We ran PET-OMat-S+D3(BJ) (machine-learned potential) on α-Al₄SiC₄ ([11̄00] axis strained uniaxially by +1%) and found that its energy relative to the unstrained cell is 1.066 meV/atom and its uniaxial stress, positive in tension is 3.068 GPa. We ran DFT-PBEsol on rhombohedral LuLiC₂O₆ [R3̄] ([0001] axis strained uniaxially by +0.8%) and found that its energy relative to the unstrained cell is 0.160 meV/atom and its uniaxial stress, positive in tension is 0.616 GPa. We ran DFT-PBEsol on orthorhombic beryllium zinc telluride (BeZnTe₂) [Pmn2₁] ([001] axis strained uniaxially by +2.4%) and found that its energy relative to the unstrained cell is 2.598 meV/atom and its uniaxial stress, positive in tension is 1.428 GPa. We ran PET-MAD-S 1.6 (machine-learned potential) on cubic AlSb (aluminum antimonide) [F4̄3m] (uniaxial strain ∥ [110]: +2%, transverse dimensions constant) and found that its energy relative to the unstrained cell is 3.226 meV/atom and its uniaxial stress, positive in tension is 1.764 GPa. When rhombohedral molybdenum disulfide ([112̄0] axis strained uniaxially by +3%) is calculated with BEEF-vdW, the energy relative to the unstrained cell is 8.882 meV/atom and the uniaxial stress, positive in tension is 4.847 GPa. We ran PET-OMat-S (machine-learned potential) on orthorhombic Al₂InNAs₂ [Imm2] (-1.5% biaxial strain parallel to (100)) and found that its energy relative to the unstrained cell is 4.897 meV/atom and its mean in-plane stress, positive in tension is -2.572 GPa. We ran DFT (LDA) on orthorhombic Zn₂PN₃ [Cmc2₁] ([100] axis strained uniaxially by +1%) and found that its energy relative to the unstrained cell is 0.911 meV/atom and its uniaxial stress, positive in tension is 2.836 GPa. We ran PET-MAD-S 1.6 (machine-learned potential) on Mg2Si [Fm-3m] (+2% biaxial strain in the (001) plane, other dimensions held) and found that its energy relative to the unstrained cell is 7.841 meV/atom and its mean in-plane stress, positive in tension is 2.792 GPa. We ran DFT (LDA) on orthorhombic GaAl₃C₂O₂ [Fmm2] ([010] axis strained uniaxially by -1.6%) and found that its energy relative to the unstrained cell is 2.125 meV/atom and its uniaxial stress, positive in tension is -3.883 GPa. We ran Tersoff (force field) on wurtzite gallium nitride [P6₃mc] (ε_biax = +2% in the (101̄0) plane, all other strains zero) and found that its energy relative to the unstrained cell is 13.25 meV/atom and its mean in-plane stress, positive in tension is 8.909 GPa. When rutile GeO2 [P42/mnm] (-0.8% uniaxial strain along [001]) is calculated with PBEsol+D3(BJ), the energy relative to the unstrained cell is 0.850 meV/atom and the uniaxial stress, positive in tension is -3.616 GPa. We ran DFT (LDA) on trigonal AlGa₅P₄As₂ [P3m1] ([112̄0] axis strained uniaxially by -2%) and found that its energy relative to the unstrained cell is 3.384 meV/atom and its uniaxial stress, positive in tension is -2.649 GPa. When triclinic scandium lanthanum bismuth oxide (Sc₄La₃BiO₁₂) [P1] (+1% biaxial strain parallel to (001)) is calculated with PET-MAD-S 1.6 (machine-learned potential), the energy relative to the unstrained cell is 2.043 meV/atom and the mean in-plane stress, positive in tension is 2.304 GPa. We ran PET-OMat-S+D3(BJ) (machine-learned potential) on cubic LiZnN (lithium zinc nitride) [F4̄3m] ([111] axis strained uniaxially by -1%) and found that its energy relative to the unstrained cell is 0.601 meV/atom and its uniaxial stress, positive in tension is -2.001 GPa. We ran DFT-PBEsol on monoclinic HgCu₂SiSTe₂Se [Cm] ([001], [010] shear strain component = +3.6%) and found that its energy relative to the unstrained cell is 2.455 meV/atom and its shear stress is 0.920 GPa. When monoclinic Te₂SeSO₈ [Cm] (+2% biaxial strain parallel to (010)) is calculated with DFT-r2SCAN, the energy relative to the unstrained cell is 2.416 meV/atom and the mean in-plane stress, positive in tension is 1.185 GPa.